Computed values

- Sn4Ge4SSe7 [Pm], Br substituting for Se (site 5 of 5), 1 in 14: r²SCAN+rVV10 lattice parameter a 4.527 angstrom, b-axis length 7.843 angstrom, unit-cell edge length c 11.22 angstrom, doped-site bond distance d_avg, averaged over the 3 nearest neighbours 2.959 angstrom, relative change in volume per atom -0.479 %